DFT results

crystal	case	functional	remark	shortest interfacial O-In bond, adsorbate O to substrate In [Å]	shortest interfacial Si-O bond, adsorbate Si to substrate O [Å]	maximum change in Si–O bond length upon adsorption [Å]	maximum change in C–O bond length upon adsorption [Å]
Si(OEt)4 adsorbed on fluorinated bixbyite In2O3(111), with 3.4 bridging F per nm²	coverage 0.56 per nm², intact	r2SCAN+rVV10	a bond of the surface opens	2.22	1.78	0.116	0.022